| compound | symmetry | system | theory | remark | result | measured |
|---|---|---|---|---|---|---|
| Ta7Te4Se9 | P1, No. 1 | - | r²SCAN+rVV10 | the magnetic order is undecided | largest local moment 0.08 Bohr magnetons; saturation magnetization 0.00 T; magnitude of the spin polarization at the Fermi level 23 %; energy of the lowest non-ferromagnetic order relative to the ferromagnetic state 0.0 meV per magnetic atom | - |
| Ni(BF4)F | P4/n, No. 85 | ion: F, by: vacancy, directions: 3 | r²SCAN+U (on a learned potential's structures, which DFT didn't relax again where its forces were small, with any size correction from that potential's own relaxations) | - | E_m (F vacancy, 3D) 1.12 eV | - |
| Li3Sr2Bi | R-3m | - | r²SCAN+rVV10 | - | bulk modulus B 21 GPa | - |
| BiInF8 | P-1, No. 2 | (0 0 1) surface | r²SCAN+rVV10 | - | ionization potential (semilocal DFT) 10.94 eV; E_vac − E_CBM (semilocal DFT) 7.92 eV | - |
| LiCu2NbS4 | P31, No. 144 | (10-11) surface, alt. termination | DFT-r2SCAN | may be polar | surface energy per unit area 0.41 J/m2 | - |
| Ni3CuGa6 | P3m1, No. 156 | point defect He(i) | DFT-r2SCAN | - | change in total magnetic moment of the cell on adding one He atom 0.00 Bohr magnetons | - |
| MgPtZn2 | I4/mmm | - | DFT-r2SCAN | - | mass density 9.90 g/cm3; formation energy with respect to competing phases 4 meV atom⁻¹; crystal binding energy relative to isolated atoms 3.13 eV per atom; density of states at the Fermi level 0.22 per eV per atom | - |
| V2SiO4 | Fd-3m, No. 227 | double counting: following, kelvin: 600 | r²SCAN+DMFT at 600 K | - | proportion of states on the magnetic ions at the poorer edge of the DMFT band gap, defined as 0 if the gap is absent or set by a broad band 90 % | - |
| TlGeCl3 | P212121, No. 19 | - | r²SCAN+rVV10 | - | V/N 28.3 Å^3/atom | - |
| RbClO4 | Pnma, No. 62 | (0 0 1) surface | r²SCAN+rVV10 | - | ionization potential (semilocal DFT) 7.63 eV; E_vac − E_CBM (semilocal DFT) 0.96 eV | - |
| Mg4Ir7Ge6 | Im-3m, No. 229 | (1 1 1) surface | DFT-r2SCAN | on (111), nearest to Ir and Mg | kinetic barrier to dissociation of surface-bound H2O with the r2SCAN meta-GGA 0.58 eV; H2O dissociation TS energy (r2SCAN) -0.22 eV | - |
| GdNb2O6 | P-1, No. 2 | - | DFT-HSE06 | - | computed band gap E_g 1.42 eV | - |
| high-pressure monoclinic NbS3 | - | - | r²SCAN+rVV10 | - | mass density 4.16 g/cm3; crystal binding energy relative to isolated atoms 4.97 eV per atom; density of states at the Fermi level 0.114 per eV per atom | NbS3 (distorted ZrSe3 type, P-1): density = 4.143 g/cm³ |
| orthorhombic CaTa2O6 | - | - | derived from the study of a defect (r²SCAN, against HSE06's band edges), and from the study of self-trapping (r²SCAN, with the carrier's self-interaction removed) | - | hole-to-proton replacement energy -1.97 eV | - |
| Ba2Sr4C9 | C2/m, No. 12 | (0 0 1) surface | the study of adsorption in HSE06+D4 (starting from r²SCAN's structures) | - | ΔE_ads of O (HSE06-D4) 0.11 eV; ΔE_ads of S (HSE06-D4) -1.82 eV; HSE06+D4 adsorption energy difference (O minus S) 1.92 eV | - |
| Cs4MgI6 | R-3c, No. 167 | - | DFT-r2SCAN | - | computed direct gap E_g^dir 4.00 eV | - |